Calculated properties

Compound  Space group  Case  Theory  Remark  Result
amorphous In-Ga-Zn oxide (In:Ga:Zn = 1:3:6)  -  O atom (bonded to 2 Ga and 1 Zn at 1.85 to 2.10 Å), defect-free, quenched sample 8  HSE06 on r2SCAN geometries  such values missed their lab check; a learned potential made the glass; the sign means little, as η is near 1  C_Q(¹⁷O) 5.82 MHz
iridium silicide (IrSi)  Pnma  I in an interstitial position, most stable site, I takes a site of Si and pushes that atom out, I next to 6 Ir and 3 Si, host Si displaced off the lattice sites, I taken from I2 gas  DFT-r2SCAN  not checked against measurements; the lowest interstitial has a host atom off its site, which may take a high barrier to reach; the small cell strains the interstitial, raising its energy  solution energy E_sol excluding zero-point energy 5.84 eV; ZPE-corrected solution energy 5.87 eV
non-crystalline In-Zn oxide of metal composition In:Zn = 1:2  -  O atom (bonded to 3 Zn; 3.80 Å from the defect) at interstitial H (charge -1; as a hydroxyl; nearest metals Zn at 2.2 Å, Zn at 2.5 Å, Zn at 2.6 Å, In at 2.8 Å and In at 2.9 Å)  DFT-r2SCAN  such values missed their lab check; a learned potential made the glass; it may ionize in a larger cell; metals trap two of the electrons, and in HSE06 such forms are almost never as stable as charge +1  C_Q(¹⁷O) 3.81 MHz; asymmetry parameter of the nuclear quadrupole interaction 0.68
gaseous VEt4⁻  -  triplet, anion of: tetraethylvanadium  ωB97X-D3(BJ)  -  center–ligand internuclear distance R(V–C) 2.112 Å; minimum bond angle θ(C–V–C) 109 degrees; maximum C-V-C angle 110 degrees
a-In–Ga–Zn–O with cation ratio In:Ga:Zn = 2:1:2  -  O atom (bonded to 3 In; 3.00 Å from the defect) at an O vacancy holding one H (charge +1; as H on metal; the missing O was bonded to 2 In and 1 Ga; nearest metals In at 2.0 Å, Ga at 2.0 Å, In at 2.1 Å, Ga at 3.2 Å and Zn at 3.6 Å)  LAK on r2SCAN geometries  such values missed their lab check; a learned potential made the glass; includes a lasting rearrangement of the glass  C_Q(¹⁷O) 3.57 MHz
a shorted capacitor of polar (Pca21) ZrO2 (111) between Ru(0001) electrodes  -  6 cation planes thick, hcp Ru strained to fit the film, abrupt single-domain model, polarization counted from cubic fluorite, with 1 O added for each outermost cation at its top interface, at the top electrode  PBEsol with a finer k-mesh on r2SCAN+rVV10 geometries  the same calculation in r2SCAN+rVV10 missed its lab check; includes any change in the interface's bonding  n-type SBH difference between polarization states (away from minus toward the electrode) 0.28 eV
monoclinic HfO2  P21/c  pair made of a Si atom occupying a Hf lattice site and a W atom occupying a Hf lattice site, net spin 2 μB at charge -2 and 1 μB at charge -3, in a metastable form at charge -2  DFT-r2SCAN  the pair isn't bound at some charges; one charge would lose its carrier to a band; such barriers missed their lab check, and real ones can be far lower  classical activation energy for electron capture at charge -2, from the CC diagram 0.19 eV
amorphous In-Zn oxide (In:Zn = 1:5)  -  Zn atom (bonded to 4 O; 3.19 Å from the defect) at an O vacancy holding one H (charge -1; as H on metal; the missing O was bonded to 2 In and 2 Zn; nearest metals Zn at 1.8 Å, In at 2.3 Å, In at 2.4 Å, Zn at 2.7 Å and Zn at 3.6 Å)  LAK on r2SCAN geometries  such values missed their lab check; a learned potential made the glass; it may ionize in a larger cell; metals trap two of the electrons, and in HSE06 such forms are almost never as stable as charge +1  ⁶⁷Zn NQCC (C_Q) -18.3 MHz